Simulation summary

crystal  symmetry  method  incompressibility [GPa]
Ba4Hf3TiO12  Amm2  MACE-MPA-0 (machine-learned potential)  145
Zr3Ga  Pm-3n  GGA-PBEsol  109
Pb2GeSn  R-3m  GGA-PBEsol  37
SiGeS2Se2  P-3m1  rVV10  39
Ra2TlTaO6  Fm-3m  GGA-PBEsol  138
Ca2PtSn  P4/mmm  PET-OMAD-S (machine-learned potential)  50
Pb2TeCl2  P-3m1  GGA-PBEsol  36
InAl2P2Sb  Imm2  GGA-PBEsol  68
ZrSc3Mo6Cr2  R3m  GGA-PBEsol  177
IrNiCu  I4mm  GGA-PBEsol  243
Hf2NiSi2  Immm  SevenNet-0 (machine-learned potential)  165
AlPSiSe  P3m1  MACE-MPA-0+D3(BJ) (machine-learned potential)  48
MgInAlSe3S  P1  PET-OMAD-S (machine-learned potential)  31
HfNbSe4  P2/m  rVV10  40
Ir2CuNi  I-4m2  PET-OMat-S (machine-learned potential)  241
ScLiZnAl  F-43m  HSE06 hybrid DFT  70